Simulation summary

Within HSEsol, CaMg3Zn(001) surface (No. 11) (d_slab = 7.8 Å) is found to have a calculated band gap of 0.00 eV.
Within GGA-PBEsol, SrCaMnBiO6 (No. 8) is found to have a magnetic moment of 0.29 μB/atom.